Computed values

Compound, Space group, Theory, Remark, Formation enthalpy [eV/atom]
TaCuTe2, No. 11, OFR2, doubtful: it includes the strain energy of another functional's geometry, -0.27
YInSe3, R3m, rev-vdW-DF2, -, -1.19